surface step CH₂CH* + O* → CH₂C* + OH* on the (211) face of iridium by rev-vdW-DF2 → C-H distance in the transition state (breaking bond) 1.36 Å, H-O distance in the transition state (forming bond) 1.30 Å, magnitude of the transition state's imaginary frequency (rigid slab) 1573 cm-1, net Bader charge on the adsorbate in the transition state -0.85 e, zero-point correction to the forward barrier -0.16 eV
brookite TiO2 with 2 Pb for Ti and 2 O vacancies in 8 formula units, lowest-energy config. found, stress σ = 0, s.g. P21 by r2SCAN+rVV10 (remark: not checked against measurements; the brookite cell is probably only metastable; the brookite cell is partly reconstructed; the brookite cell's phonons weren't tested) → shortest lattice constant 5.226 Å, middle lattice constant 5.431 Å, longest lattice constant 10.038 Å, volume per formula unit 35.61 Å³, largest displacement from an ideal site 0.99 Å
amorphous Al2O3 with 7.2 OH per nm², reaction O-H* + MoCl5 → O-MoCl4* + HCl at a full inhibitor layer of aniline (bound by aniline + OH* → C6H6N* + H2O; 4.5 per nm²), 1.11 nm² cell, gas at 10 Pa by transition-state theory on HSE06-D3(BJ)//r2SCAN+rVV10 (remark: not checked against measurements; from a constrained structure, not a true saddle; its electronic state is in doubt; one patch of a glass that a learned potential made; the slab has a lower form; with estimated vibrations) → log10 of the rate constant of the reaction from the adsorbed state in s⁻¹ (400 °C) -17.6
(101̄0) slab in vacuum with 6 cation layers cleaved from bulk wurtzite AlN (space group P6_3mc), (2×1) cell, 2 NH₃(ads)/31 Å² on each side by PBEsol on r2SCAN+rVV10 geometries (remark: not checked against measurements; sensitive to the arrangement of H) → magnitude of the difference between its faces' vacuum levels 0.00 eV